Calculated properties

* substitutional Cl on the Ni site at the Σ5(310)[001] symmetric tilt grain boundary of CsCl-type NiAl, 1.29 at/nm² of solute: PBEsol + Landauer transport (remark: the same calculation in r2SCAN missed its lab check on pure metals' clean boundaries) RA_doped − RA_clean 0.217 fΩ m², RA 0.773 fΩ m², 1 − T̄ (T̄ = mean electron transmission probability) 43.7 %, specific Landauer conductance (per unit area) 0.5661 ×10¹⁵ S/m²
* interstitial hydrogen at an asymmetric 70° grain boundary in hexagonal close-packed ruthenium, boundary planes (10 $\bar{6}$ $\bar{4}$ 1)/(8 $\bar{6}$ $\bar{2}$ $\bar{9}$), site 3 of 112, sorted from most to least stable with an ML potential, 0.99 solute atoms nm⁻²: LAK + Landauer transport (remark: the same calculation in r2SCAN missed its lab check on pure metals' clean boundaries) RA_doped − RA_clean -0.010 fΩ m², RA 0.755 fΩ m², mean probability of electron backscattering into the (10 $\bar{6}$ $\bar{4}$ 1) grain for incidence from that grain 51.5 %, mean probability of electron backscattering into the (8 $\bar{6}$ $\bar{2}$ $\bar{9}$) grain for incidence from that grain 57.3 %, specific Landauer conductance (per unit area) 0.7202 ×10¹⁵ S/m²
* Cl at the Σ3(111)[1$\bar{1}$0] coherent twin boundary in fcc Ir, substituted for Ir, areal solute concentration 3.12 atoms/nm²: LAK + Landauer transport (remark: the same calculation in r2SCAN missed its lab check on pure metals' clean boundaries; may not be converged) RA_doped − RA_clean 0.263 fΩ m², RA 0.363 fΩ m², 1 − T̄ (T̄ = mean electron transmission probability) 40.2 %, specific Landauer conductance (per unit area) 1.108 ×10¹⁵ S/m²
* interstitial O at the asymmetric 35.4° grain boundary (1 -4 1)/(-11 -4 5) (Σ27) in bcc Mo, site ranked 36 of 87 from the most stable by a learned potential, 0.79 solute atoms per nm²: LAK + Landauer transport (remark: the same calculation in r2SCAN missed its lab check on pure metals' clean boundaries) RA_doped − RA_clean 0.050 fΩ m², RA 1.05 fΩ m², mean probability of electron backscattering into the (1 $\bar{4}$ 1) grain for incidence from that grain 55.6 %, mean probability of electron backscattering into the ($\bar{1}$1 $\bar{4}$ 5) grain for incidence from that grain 54.7 %, specific Landauer conductance (per unit area) 0.5272 ×10¹⁵ S/m²
* substitutional S on Ru sites at the Σ3 (111)[1$\bar{1}$0] STGB in CsCl-structured RuAl, 6.49 at/nm² of solute: LAK + Landauer transport (remark: the same calculation in r2SCAN missed its lab check on pure metals' clean boundaries; the solute changed the boundary's structure; the functionals differ widely on the added resistance; may not be converged) RA_doped − RA_clean 0.010 fΩ m², RA 1.54 fΩ m², 1 − T̄ (T̄ = mean electron transmission probability) 68.1 %, specific Landauer conductance (per unit area) 0.4421 ×10¹⁵ S/m²
* Cu-doped Σ9 (221)[1$\bar{1}$0] symmetric tilt grain boundary in fcc Rh, substituted for Rh, areal solute concentration 4.62 atoms/nm²: LAK + Landauer transport (remark: the same calculation in r2SCAN missed its lab check on pure metals' clean boundaries; may not be converged) RA_doped − RA_clean 0.171 fΩ m², RA 0.568 fΩ m², 1 − T̄ (T̄ = mean electron transmission probability) 56.4 %, specific Landauer conductance (per unit area) 0.9933 ×10¹⁵ S/m²
* Cl at the Σ17 (410)[001] symmetric tilt grain boundary in fcc Cu, substituted for Cu, areal solute concentration 1.26 atoms/nm²: LAK + Landauer transport (remark: the same calculation in r2SCAN missed its lab check on pure metals' clean boundaries; may not be converged) RA_doped − RA_clean 0.181 fΩ m², RA 0.314 fΩ m², 1 − T̄ (T̄ = mean electron transmission probability) 26.2 %, specific Landauer conductance (per unit area) 0.8352 ×10¹⁵ S/m²
* Cl substituting for Si at the Σ5 (310)[001] symmetric tilt grain boundary in fluorite CoSi2, 1.12 at/nm² of solute: LAK + Landauer transport (remark: the same calculation in r2SCAN missed its lab check on pure metals' clean boundaries; a lower structure may exist; may not be converged) RA_doped − RA_clean 0.45 fΩ m², RA 2.93 fΩ m², 1 − T̄ (T̄ = mean electron transmission probability) 69.7 %, specific Landauer conductance (per unit area) 0.2383 ×10¹⁵ S/m²
* chlorine on the Al sublattice at the Σ5 (310)[001] symmetric tilt grain boundary in L1₂-ordered Al$_{3}$Sc, 1.89 at/nm² of solute: LAK + Landauer transport (remark: the same calculation in r2SCAN missed its lab check on pure metals' clean boundaries; may not be converged) RA_doped − RA_clean 0.020 fΩ m², RA 1.83 fΩ m², 1 − T̄ (T̄ = mean electron transmission probability) 51.4 %, specific Landauer conductance (per unit area) 0.2803 ×10¹⁵ S/m²
* C11b MoSi$_{2}$ bicrystal with Sn-for-Mo substitution at its (112)[1$\bar{1}$0] symmetric tilt boundary, 4.89 at/nm² of solute: r2SCAN + Landauer transport (remark: this method missed its lab check on pure metals' clean boundaries; the solute changed the boundary's structure; may not be converged; sensitive to the cell, as the crystal has few channels) RA_doped − RA_clean 7.2 fΩ m², RA 22.0 fΩ m², 1 − T̄ (T̄ = mean electron transmission probability) 74.1 %, specific Landauer conductance (per unit area) 0.03365 ×10¹⁵ S/m²
* Al on Ti sites of the (011) twin boundary in the C54 polymorph of TiSi$_{2}$, 0.88 solute atoms nm⁻², cell setting with a shortest and c longest: LAK + Landauer transport (remark: the same calculation in r2SCAN missed its lab check on pure metals' clean boundaries; may not be converged) RA_doped − RA_clean 0.235 fΩ m², RA 1.05 fΩ m², 1 − T̄ (T̄ = mean electron transmission probability) 39.2 %, specific Landauer conductance (per unit area) 0.3739 ×10¹⁵ S/m²
* cobalt substituted on the Cu sublattice at the symmetric (101)[010] tilt grain boundary in θ-CuAl$_{2}$, 4.34 at/nm² of solute: r2SCAN + Landauer transport (remark: this method missed its lab check on pure metals' clean boundaries; a lower structure of the clean boundary exists; may not be converged) RA_doped − RA_clean 0.309 fΩ m², RA 0.977 fΩ m², 1 − T̄ (T̄ = mean electron transmission probability) 48.8 %, specific Landauer conductance (per unit area) 0.4997 ×10¹⁵ S/m²